First-principles data

[r2SCAN meta-GGA] Al3Fe2Ca (P4/mmm, No. 123): density of states within about 0.2 eV of the Fermi energy = 0.510 states/eV per atom, spin polarization around the Fermi energy = -31.71 %, maximum atom-resolved spin moment = 2.410 μ_B
[PBEsol+SOC] TiV3In2C2 (P3m1): density of states within about 0.2 eV of the Fermi energy = 0.620 states/eV per atom